When Zr5C2N3 (I4/mmm, #139) is calculated with revTPSS, the electronic density of states near the Fermi level (within about 0.2 eV) is 0.264 states/eV per atom.